Simulation summary

1. InMg$_{2}$AgTe$_{4}$ in I$\bar{4}$2m, no. 121, (101) surface plane, terminated by a half-occupied layer of Ag, with Te beneath, from the bulk band edges: r2SCAN+rVV10 E$_{vac}$ − E$_{CBM}$ 3.96 eV